r2SCAN+rVV10//rev-vdW-DF2 predicts that an adlayer of atomic Cl on Mo(110) (1.12 nm² cell) has an E<sub>f</sub> per adsorbate at 10.7 nm⁻² (average, referenced to Cl<sub>2</sub>(g)) of -2.82 eV, an E<sub>f</sub> per adsorbate at 11.6 nm⁻² (average, referenced to Cl<sub>2</sub>(g)) of -2.55 eV and an E<sub>f</sub> per adsorbate at 12.5 nm⁻² (average, referenced to Cl<sub>2</sub>(g)) of -2.33 eV.

r2SCAN with half a core hole predicts that an O atom (neighbours Ga at 1.83 Å (which has 4 O), Zn at 1.91 Å (5 O), In at 2.14 Å (5 O)) in melt-quenched amorphous InGaZnO<sub>4</sub> (quench rate 3 K/ps) (pristine, quenched model 1, 1 eV broadening, energies calibrated against the measured ZnO peak) (remark: such values missed their lab check; a learned potential made the glass) has an O K-edge absorption threshold (taken at a cross-section of 0.25 Mb) of 532.25 eV, an O K-edge XAS centroid (528–548 eV) of 538.91 eV, an energy of the 1st of 4 peaks in the oxygen K-edge X-ray absorption spectrum of 534.5 eV, a photon energy of O K-edge absorption peak 2 of 4 of 538.3 eV, an O K-edge XAS peak energy E<sub>peak</sub> (3rd of 4) of 542.4 eV and a photon energy of the 4th of 4 absorption maxima at the oxygen K edge of 546.4 eV.

transition-state theory on HSE06-D3(BJ)//r2SCAN+rVV10 with a CCSD(T) cluster correction gives the reaction Si2H6(g) → Si2H5* + H* (dissociative adsorption; Si2H5 goes to the Ge atom and H to the Si atom) at two bonded surface atoms (bare Si and bare Ge) on H-terminated Si(110) except at the reaction site (A = 1.25 nm² per surface cell) (remark: r2SCAN+rVV10 missed its lab check on barriers) a log k (base 10, s⁻¹) referenced to the adsorbed state, T = 800 °C of 10.1 and a log k (base 10, s⁻¹) referenced to the adsorbed state, T = 1000 °C of 10.4.

one-shot HSE06 on r2SCAN+rVV10 orbitals and geometries predicts that a free-standing (01-12) film of 10 cation layers cut from α (corundum, R-3c) Ga2O3 (indexed on a 5.0 × 5.0 × 13.4 Å cell, bare) (remark: not checked against measurements; the k-mesh can miss a band edge) has an electron affinity E<sub>vac</sub> − E<sub>C</sub> (bulk E<sub>C</sub>, avg. of both faces) of 3.53 eV.

optB88-vdW//rev-vdW-DF2 gives CH<sub>3</sub>NH<sub>2</sub>(ads) → CH<sub>3</sub>(ads) + NH<sub>2</sub>(ads) on Al-terminated theta-CuAl<sub>2</sub>(001) (remark: the same calculation in rev-vdW-DF2 missed its lab check) a transition-state energy relative to the adsorbed reactant of 1.90 eV and an E<sub>a</sub>,app (from the gas-phase reactant) of 0.76 eV.

PBE0-D3(BJ)//ωB97X-D3(BJ) predicts that the gas-phase protolysis SiCl4 + CH3CH(CH3)OH → SiCl3OCH(CH3)2 + HCl (remark: the same calculation in ωB97M-V missed its lab check on activation energies; part of the path wasn't followed, so the barrier may be higher) has an enthalpy barrier at 298 K with respect to the free reactants on the singlet potential energy surface of 50.1 kJ/mol.

HSE06 ΔSCF on r2SCAN geometries predicts that the Cu-Sn pair (Cu<sub>Zn</sub>–Sn<sub>Zn</sub>) in wurtzite zinc oxide (space group P6<sub>3</sub>mc) (charge +1, atom: O with 1 Sn at 1.95 Å, 2 Zn at 2.01 Å and 1 Cu at 2.31 Å, 2.0 Å from the defect) (remark: such values missed their lab check) has an O 1s binding energy shift with respect to the pristine bulk of 0.97 eV.

r2SCAN + Boltzmann transport with a constant mean free path predicts that CsCl-type TiRh (r2SCAN-optimized geometry) (remark: this method missed its lab check; the lattice has imaginary phonons at 295 K in one or more functionals) has a 295 K Hall concentration (unsigned, from the mean Hall coefficient) of 6.27 ×10²² cm⁻³ and a μ<sub>H</sub>/λ at 295 K (mean free path λ in nm) of 1.86 cm²/(V s).

HSE06 gives a substitutional Ti impurity at the C site in 3C-silicon carbide (remark: a lower state may be missing; this method missed its lab check on levels) an emission linewidth at 300 K for hole capture by the +1 charge state of 0.34 eV.

PBE0-D3(BJ) predicts that gaseous AlHF2 has a total dipole moment of 1.41 D, a HOMO eigenvalue of -10.16 eV, a calculated HOMO-LUMO separation of 9.16 eV, an E<sub>ZPE</sub> of 30.7 kJ/mol, a standard molar entropy at 298 K of 265 J/(mol K) and a harmonic frequency of the mode with the highest IR intensity of 924 cm⁻¹.

r2SCAN predicts that a Ga atom (bonded to 5 O; 3.42 Å from the defect) at an O vacancy holding two H (charge +2; as one H on metal and a hydroxyl; the missing O was bonded to 3 Ga; nearest metals Ga at 2.0 Å, Ga at 2.2 Å, Ga at 2.6 Å, Ga at 3.2 Å and Ga at 3.4 Å) in a-InGaO (In:Ga = 1:5) (remark: not checked against measurements; a learned potential made the glass; without the cell's charged background, about 0.2 eV higher per unit of positive charge; with the core hole its sign may differ) has an initial-state ΔBE(Ga 1s) vs. the Ga mean in the defect-free film of 0.02 eV and a Ga 1s binding energy shift without final-state effects, relative to the same atom in the absence of the defect of 0.05 eV.

DLPNO-CCSD(T)/CBS//B3LYP-D4 plus ωB97M-V/SMD solvation gives Si-N bond breaking by H2O (aqueous, Si3N4 cluster model Si(OH)<sub>3</sub>-NH<sub>2</sub>) (no further explicit waters, etchant at 1 mol/L, associative path) (remark: this method missed its lab check) a reactant-complex free energy at 25 °C, referenced to the free reactants of 7.9 kJ/mol, a G(TS1) − G(separated reactants) for Si–O bond formation with H transfer at 25 °C of 98.0 kJ/mol, a free energy of the adduct intermediate relative to the isolated reactants at 25 °C of -11.0 kJ/mol, a ΔG<sub>TS2</sub> relative to the free reactants (Si-N breaking, T = 25 °C) of 0.7 kJ/mol and a Gibbs energy ΔG of the post-reactive complex relative to the reactants at infinite separation (25 °C) of -38.1 kJ/mol.

optB88-vdW//r2SCAN+rVV10 predicts that MoOCl4 adsorbed on SiO<sub>2</sub> (amorphous, dried, strained exposed Si, 1.4 free OH/nm²) (A = 1.45 nm² per cell) (remark: not checked against measurements; one patch of a glass that a learned potential made; the slab has a lower form) has a molecular adsorption energy (negative if bound) of -0.88 eV.

RPBE-D3//r2SCAN+rVV10 predicts that HfCl<sub>4</sub> on GaN(0001) covered by Cl at three-quarters of a monolayer, counted per top Ga atom (0.95 intact molecules per nm²) (remark: not checked against measurements; the slab has an unscreened polarization field; a bond of the surface opens) has an adsorption energy E<sub>ads</sub> (negative = exothermic) of -0.07 eV.

ωB97M-V/SMD//B3LYP-D4 predicts that the aqueous Si(GeH<sub>3</sub>)<sub>2</sub>(OH)-GeH<sub>3</sub> + OH⁻ reaction (Si–Ge cleavage, SiGe cluster model) (associative pathway, 3 additional explicit waters, etchant concentration 1 mol/L) (remark: this method missed its lab check) has a product complex (PC) electronic energy relative to infinitely separated reactants of -143.6 kJ/mol.

r2SCAN predicts that the 24 Zn atoms in amorphous multicomponent oxide with In, Ga and Zn cations in a mole ratio of 4:2:3 (melt-quench model no. 5, without defects) (remark: not checked against measurements; a learned potential made the glass) has an initial-state Zn 1s XPS shift (std. dev. over atoms) of 0.38 eV, a most negative deviation of the initial-state zinc 1s binding energy from its mean of -0.86 eV and a maximum initial-state Zn 1s CLS (site BE minus the atoms' mean BE) of 0.72 eV.